Calculated properties

Q: What does r2SCAN+rVV10//rev-vdW-DF2 give for the (110) surface of HfSi (Pnma) (outer planes as cut: Si/Si/Hf/Hf at depths of 0.0/0.3/0.7/1.2 Å, axes: 6.9 × 3.8 × 5.2 Å) (remark: not checked against measurements)?
A: The E_surf (at mid-range chemical potentials) is 2.19 J/m^2.

Q: What does scalar-relativistic MP2 give for an isolated pair of neutral Zn and Re atoms (lowest electronic state found, head-on collision, by centre-of-mass energy) (remark: not checked against measurements; lacks spin-orbit coupling, which matters here; less sure, as one determinant describes the pair poorly)?
A: The classical turning point at 30 eV is 1.390 Å.

Task: estimate the RPBE on rescaled r2SCAN geometries result for oxygen at an interstitial site in AlIr (Pm-3m) (most stable site, O next to 2 Al and 2 Ir, O taken from H2O with release of H2) (remark: not checked against measurements; the real crystal is probably full of vacancies, unlike this ideal one).
Answer: solution energy without ZPE correction 3.54 eV and zero-point-corrected dissolution energy (zero-point term from r²SCAN) 3.35 eV

Task: estimate the LAK on r2SCAN geometries result for SiGe (F-43m) with P on 0.926% of the Ge sites (2.2×10²⁰ cm⁻³) (ordered alloy, periodic array of neutral dopants, at the undoped r2SCAN lattice, no spin-orbit coupling) (remark: the same calculation in HSE06 missed its lab check).
Answer: calculated doping-induced band gap change between the host-like band edges -0.013 eV

Task: estimate the HSE06-D3//r2SCAN+rVV10 result for trisilylamine adsorbed on amorphous InGaZnO4 with 6.9 OH per nm² (coverage 0.86 per nm², intact) (remark: not checked against measurements; one small patch, and a learned potential made the glass; the surface is metastable, as it has a lower form; at best metastable, as a reacted form is lower in r2SCAN+rVV10).
Answer: adsorption energy, negative when adsorption is favourable -1.03 eV

Q: What does ωB97M-V/SMD//B3LYP-D4 give for the aqueous cleavage of the W-O bond of WO2(OH)-OWO2OH (a cluster model of WO3) by NH2OH (by its O) (3 further explicit waters, etchant at 1 mol/L, a path on which the metal first binds the new group) (remark: this method missed its lab check; no saddle was found, so a constrained structure stands in for it; includes the metal's uptake of water; the metal may hold too few waters; forms with a further bridge, which can be much lower, were left out)?
A: The electronic energy of the third saddle point (W-O breaking) relative to the separated-reactant limit is -77.4 kJ mol⁻¹.

Task: estimate the r2SCAN+rVV10 result for the reaction H2(g) → H* + H* (dissociative adsorption) at two atoms of one trimer (bare As and bare As) on (2×2) reconstruction of clean GaAs(111)B (1.66 nm² cell) (remark: this method missed its lab check on barriers).
Answer: activation barrier from the adsorbed state 2.09 eV, ΔE‡ measured from the infinitely separated reactants 2.05 eV and ΔE‡_rev 1.88 eV

Task: estimate the r2SCAN on HSE06 geometries result for a carbon atom occupying a silicon lattice site next to a tin atom occupying a silicon lattice site in alpha-quartz silica (charge +1, spin 1/2, about C1 symmetry, nucleus: Si with 4 O at 1.61 to 1.62 Å, 3.44 Å from the atom with the most spin).
Answer: Voronoi spin population of the atom 0.000 electrons